TiTaC2 (P-3m1, #164) | LDA | density of electronic states g(E) within roughly 0.4 eV on either side of the Fermi level 0.267 states/eV per atom
ordered W0.5Mo0.5Se2 (Cm, #8) | GFN1-xTB (tight binding) (remark: doubtful: it relaxed to a cell whose proportions differ from the given one's by over 8%) | mean atomic volume 19.2 Å^3/atom
SrZnGeS4 (I-4, #82) | LDA | harmonic average of the effective mass of holes over crystal directions 1.393 mₑ
CdWN2 (P6_3mc, #186) | HSE06 | mean atomic volume 11.8 Å^3/atom